Cu2ZrTe2S (C2/m) by r²SCAN => mean Bader charge (Cu) 0.20 e, mean Bader charge (Zr) 1.86 e, mean Bader charge (Te) -0.61 e, mean Bader charge (S) -1.05 e
La₄IrCu (#11) by r²SCAN => mean Bader charge (La) 0.92 e, mean Bader charge (Ir) -2.18 e, mean Bader charge (Cu) -1.51 e
praseodymium stannate pyrochlore by r²SCAN => mean Bader charge (Pr) 2.24 e, mean Bader charge (Sn) 2.57 e, mean Bader charge (O) -1.37 e
Ti₄MnAl₃ (#123) by r²SCAN => mean Bader charge (Ti) 0.90 e, mean Bader charge (Mn) -1.27 e, mean Bader charge (Al) -0.77 e
CsMgInF6 (Imma) by r²SCAN => mean Bader charge (Cs) 0.95 e, mean Bader charge (Mg) 1.80 e, mean Bader charge (In) 2.20 e, mean Bader charge (F) -0.82 e
CdCoTeO6 (P-31c) by r²SCAN+U => mean Bader charge (Cd) 1.46 e, mean Bader charge (Co) 1.71 e, mean Bader charge (Te) 3.41 e, mean Bader charge (O) -1.10 e
Ti8Mo2Ir (C2/m) by r²SCAN => mean Bader charge (Ti) 0.82 e, mean Bader charge (Mo) -1.72 e, mean Bader charge (Ir) -3.11 e
CuMg₂Se₃ (#193) by r²SCAN => mean Bader charge (Cu) 0.47 e, mean Bader charge (Mg) 1.68 e, mean Bader charge (Se) -1.27 e
SrZn₂Bi₂ (#139) by r²SCAN+rVV10 => mean Bader charge (Sr) 1.43 e, mean Bader charge (Zn) -0.08 e, mean Bader charge (Bi) -0.63 e
ZnMnAlS₄ (#74) by r²SCAN => mean Bader charge (Zn) 0.98 e, mean Bader charge (Mn) 1.36 e, mean Bader charge (Al) 2.37 e, mean Bader charge (S) -1.18 e
zinc(II) sulfate (#82) by r²SCAN => mean Bader charge (Zn) 1.45 e, mean Bader charge (S) 4.10 e, mean Bader charge (O) -1.39 e
La₄RhAu (#124) by r²SCAN => mean Bader charge (La) 0.83 e, mean Bader charge (Rh) -1.72 e, mean Bader charge (Au) -1.59 e
Ba₄Pd₂Pt (#122) by r²SCAN => mean Bader charge (Ba) 1.13 e, mean Bader charge (Pd) -1.45 e, mean Bader charge (Pt) -1.64 e
MgZn2Ga3 (R-3m) by r²SCAN => mean Bader charge (Mg) 1.56 e, mean Bader charge (Zn) 0.00 e, mean Bader charge (Ga) -0.52 e
Ni₈IrPt₂ (#2) by r²SCAN => mean Bader charge (Ni) 0.21 e, mean Bader charge (Ir) -0.42 e, mean Bader charge (Pt) -0.62 e
Ti₂Ni₂RhIrAl₂ (#115) by r²SCAN => mean Bader charge (Ti) 1.49 e, mean Bader charge (Ni) -0.78 e, mean Bader charge (Rh) -2.29 e, mean Bader charge (Ir) -2.80 e, mean Bader charge (Al) 1.83 e
BaSr₁₁Al₄O₁₆F₄ (#89) by r²SCAN => mean Bader charge (Ba) 1.57 e, mean Bader charge (Sr) 1.60 e, mean Bader charge (Al) 2.53 e, mean Bader charge (O) -1.62 e, mean Bader charge (F) -0.87 e
BaAu10Bi (Pmmm) by r²SCAN => mean Bader charge (Ba) 1.42 e, mean Bader charge (Au) -0.20 e, mean Bader charge (Bi) 0.60 e
ZrPdGa5 (P4/mmm) by r²SCAN => mean Bader charge (Zr) 1.35 e, mean Bader charge (Pd) -0.91 e, mean Bader charge (Ga) -0.09 e
C10H12CoN2O8S2 (C2/c) by r²SCAN+rVV10 => mean Bader charge (N) -1.32 e, mean Bader charge (H) 0.29 e, mean Bader charge (Co) 1.44 e, mean Bader charge (C) 0.18 e, mean Bader charge (O) -1.37 e, mean Bader charge (S) 3.41 e
ScHfPt₄Ge₂ (#38) by r²SCAN => mean Bader charge (Sc) 1.71 e, mean Bader charge (Hf) 1.93 e, mean Bader charge (Pt) -1.03 e, mean Bader charge (Ge) 0.24 e
rhodium(III) fluoride (#167) by r²SCAN => mean Bader charge (Rh) 1.72 e, mean Bader charge (F) -0.57 e
Rb₄AuOI (#63) by r²SCAN+rVV10 => mean Bader charge (Rb) 0.78 e, mean Bader charge (Au) -0.82 e, mean Bader charge (O) -1.49 e, mean Bader charge (I) -0.82 e
Ba₃Sc₂MoO₉ (#164) by r²SCAN => mean Bader charge (Ba) 1.59 e, mean Bader charge (Sc) 2.07 e, mean Bader charge (Mo) 2.85 e, mean Bader charge (O) -1.31 e
Ca₄Cu₃Ga (#25) by r²SCAN => mean Bader charge (Ca) 1.31 e, mean Bader charge (Cu) -1.30 e, mean Bader charge (Ga) -1.32 e
La₅MgAg₄ (#123) by r²SCAN => mean Bader charge (La) 1.19 e, mean Bader charge (Mg) -0.51 e, mean Bader charge (Ag) -1.35 e
AuGaSb (P-1) by r²SCAN => mean Bader charge (Au) -0.71 e, mean Bader charge (Ga) 0.48 e, mean Bader charge (Sb) 0.23 e
WSi₂O₆ (#15) by r²SCAN+U => mean Bader charge (W) 2.58 e, mean Bader charge (Si) 3.35 e, mean Bader charge (O) -1.55 e
Sr₂Ru₂Rh₃B₄ (#69) by r²SCAN => mean Bader charge (Sr) 1.37 e, mean Bader charge (Ru) -0.37 e, mean Bader charge (Rh) -0.40 e, mean Bader charge (B) -0.20 e
K4SmNp3O12 (P-1) by r²SCAN+U => mean Bader charge (K) 0.86 e, mean Bader charge (Sm) 2.23 e, mean Bader charge (Np) 2.79 e, mean Bader charge (O) -1.17 e
tricopper silicide (#223) by r²SCAN => mean Bader charge (Cu) 0.01 e, mean Bader charge (Si) -0.04 e
Rb3MgHg2F9 (P-3m1) by r²SCAN => mean Bader charge (Rb) 0.91 e, mean Bader charge (Mg) 1.79 e, mean Bader charge (Hg) 1.32 e, mean Bader charge (F) -0.80 e